First-principles data

Compound; Space group; Method; Remark; Bulk over shear modulus; Longitudinal sound speed [km/s]; Transverse sound speed [km/s]; Mean sound speed [km/s]; Debye temperature [K]; Minimum lattice thermal conductivity [W/(m K)]
tetragonal PdCu9Au2; P4/mmm; r²SCAN; metallic, and in good metals electrons carry most of the heat; 2.72; 4.61; 2.29; 2.57; 327; 0.93